Calculated properties

DFT-r2SCAN gives TaAl2 [Pnma] a resistivity times mean free path along worst axis of 21.5 ×10⁻¹⁶ Ω m². DFT-r2SCAN gives HfPdGe [P2_1/m] a resistivity times mean free path along worst axis of 80.7 ×10⁻¹⁶ Ω m². DFT-r2SCAN gives Ca2Ag4ZnAl3 [P-4m2] a resistivity times mean free path along worst axis of 14.3 ×10⁻¹⁶ Ω m². DFT-r2SCAN gives Ti3Fe4P4 [Immm] a resistivity times mean free path along worst axis of 37.7 ×10⁻¹⁶ Ω m². DFT-r2SCAN gives YCuP [P-6m2] a resistivity times mean free path along worst axis of 16.1 ×10⁻¹⁶ Ω m². DFT-r2SCAN gives Y10Al3Sb3 [P-62m] a resistivity times mean free path along worst axis of 57.8 ×10⁻¹⁶ Ω m² and a spin polarisation of current of 3 %. DFT-r2SCAN gives La2Rh2Al [Cmce] a resistivity times mean free path along worst axis of 18.2 ×10⁻¹⁶ Ω m². DFT-r2SCAN predicts that V2GeN [P63/mmc] has a resistivity times mean free path along worst axis of 30.2 ×10⁻¹⁶ Ω m². DFT-r2SCAN gives La2NiPd3Sb4 [P-4m2] a resistivity times mean free path along worst axis of 36.9 ×10⁻¹⁶ Ω m². DFT-r2SCAN predicts that anti-ThCr2Si2-type Ce2BiO2 has a resistivity times mean free path along worst axis of 74.1 ×10⁻¹⁶ Ω m² and a spin polarisation of current of -40 %. DFT-r2SCAN gives Sc5Al2Te2 [Cmce] a resistivity times mean free path along worst axis of 47.1 ×10⁻¹⁶ Ω m² and a spin polarisation of current of 22 %. DFT-r2SCAN predicts that CuNiSeS [R3m] has a resistivity times mean free path along worst axis of 32.4 ×10⁻¹⁶ Ω m². r2SCAN+U+rVV10 gives CsSrMn2Br8 [P-3] a resistivity times mean free path along worst axis of 211 ×10⁻¹⁶ Ω m² and a spin polarisation of current of 100 %. DFT-r2SCAN predicts that CaLa2Sc2In5 [P4/mbm] has a resistivity times mean free path along worst axis of 26.5 ×10⁻¹⁶ Ω m² and a spin polarisation of current of -14 %. DFT-r2SCAN gives TaMn2Ga5 [I4/mmm] a resistivity times mean free path along worst axis of 21.7 ×10⁻¹⁶ Ω m² and a spin polarisation of current of 4 %. DFT-r2SCAN gives Ta2NbIn [P4/mmm] a resistivity times mean free path along worst axis of 26.0 ×10⁻¹⁶ Ω m². DFT-r2SCAN gives Ni2Pd2Pt5 [C2/m] a resistivity times mean free path along worst axis of 12.5 ×10⁻¹⁶ Ω m² and a spin polarisation of current of 7 %. DFT-r2SCAN gives Pt5CdSb [P4/mmm] a resistivity times mean free path along worst axis of 15.0 ×10⁻¹⁶ Ω m². DFT-r2SCAN predicts that La3Cu4In7 [C2/m] has a resistivity times mean free path along worst axis of 38.2 ×10⁻¹⁶ Ω m². DFT-r2SCAN gives KBaBiPoO6 [P21/m] a resistivity times mean free path along worst axis of 114 ×10⁻¹⁶ Ω m². DFT-r2SCAN gives Sc3AgGa3 [C2/m] a resistivity times mean free path along worst axis of 30.6 ×10⁻¹⁶ Ω m² and a spin polarisation of current of 7 %. DFT-r2SCAN predicts that CaHfIr2Al [I-4m2] has a resistivity times mean free path along worst axis of 21.1 ×10⁻¹⁶ Ω m². DFT-r2SCAN gives Hf4TaN4 [I4/m] a resistivity times mean free path along worst axis of 33.1 ×10⁻¹⁶ Ω m². DFT-r2SCAN predicts that La5Ni4 [C2/m] has a resistivity times mean free path along worst axis of 25.8 ×10⁻¹⁶ Ω m².